Calculated properties

PET-OMat-S+D3(BJ) (machine-learned potential) gives W4S5Se3 (P1) an energy per atom referenced to the Cm-ordered phase with 45% unlike pairs of -2.879 meV atom⁻¹.